First-principles data

With N12, we obtain for the neutral La vacancy (next to 4 La and 12 Ni) in monoclinic La-Sc-Ni compound La₃ScNi₈ (space group Cm) (36-atom cell, chemical potentials of the pure elements) (remark: doubtful: it includes the strain energy of another functional's geometry) a formation energy of -0.35 eV.